Computed values

| compound | space group | system | theory | result |
|---|---|---|---|---|
| anatase-type ZrO2 | I41/amd, no. 141 | -0.75% uniaxial strain along [001] | MACE-MPA-0 (machine-learned potential) | energy relative to the unstrained cell 0.319 meV/atom; uniaxial stress, positive in tension -0.910 GPa |
| CdCr2Te4 | Fd-3m, no. 227 | - | PBEsol | density 6.378 g/cm³; mean distance to the nearest neighbour 2.721 Å; lattice constant a 11.48 Å; mean distance from the Te site to its 4 nearest neighbours 2.729 Å |